Calculated properties

| Compound | System | Functional | Remark | Result |
|---|---|---|---|---|
| gallium arsenide | point defect C$_\text{i}$, charge 0, spin 1, about Cs symmetry, nucleus: Ga with 4 As at 2.41 to 2.44 Å, 3.52 Å from the atom with the most spin, mean of 2 alike | PBEsol on HSE06 geometries | the isotropic part lacks core polarization | isotropic ⁶⁹Ga hyperfine coupling a 76.1 MHz; axial ⁶⁹Ga hyperfine coupling b (A∥ = a + 2b) 6.40 MHz |
| Rh(acac)(CO)2 adsorbed on Rh(111) precovered with 3.8 NH per nm² | 1.57 nm² cell, acac: acetylacetonate | rev-vdW-DF2 | - | shortest bond from adsorbate Rh to surface Rh 2.56 Å; shortest bond from adsorbate C to surface Rh 1.94 Å; longest C-C bond length within the adsorbate 1.51 Å; longest Rh-O bond length within the adsorbate 2.16 Å; longest C-O bond length within the adsorbate 1.27 Å; longest Rh-C bond length within the adsorbate 2.03 Å |
| freestanding 1T-HfS$_{2}$ monolayer with one Sb adatom | - | r²SCAN+rVV10 with spin–orbit coupling | such values missed their lab check | transition level above valence band (+2/+1) 0.43 eV; transition level below conduction band (+2/+1) 1.13 eV; transition level relative to the vacuum level (+2/+1) -6.21 eV; transition level above valence band (+1/0) 1.12 eV; transition level below conduction band (+1/0) 0.44 eV; transition level relative to the vacuum level (+1/0) -5.52 eV |
| Ru 2-mer on Si(111) with a complete CH$_{3}$ termination of one CH$_{3}$ on every top Si atom | lowest-energy structure found, unreacted with the surface | HSE06+D3(BJ)//r²SCAN+rVV10 | the same calculation in r2SCAN+rVV10 missed its lab check; may include a change of the surface itself; a much lower form may have been missed; rests on an intact structure that is metastable against reacting with the surface | binding energy per atom against free atoms (positive if bound) 1.33 eV |